First-principles data

At the r2SCAN+rVV10 level, a shorted thin-film capacitor of wurtzite-structured AlN(0001) with Ti-terminated TiN(111) as top and bottom electrodes (8 cation planes thick, rock-salt TiN strained to fit the film, abrupt single-domain model, with 1/3 N added for each outermost cation at its top interface, polarized away from the top interface, at the interface that the polarization points away from) (remark: not checked against measurements) shows an areal density of N(film)–Ti(electrode) contacts of 24.0 per nm², a shortest distance from a film nitrogen atom to an electrode titanium atom of 1.85 Å, a mean interfacial bond length between film N and electrode Ti of 1.94 Å, an areal density of Al(film)–Ti(electrode) contacts of 36.0 per nm², a shortest distance from a film aluminum atom to an electrode titanium atom of 3.02 Å and a mean interfacial bond length between film Al and electrode Ti of 3.13 Å.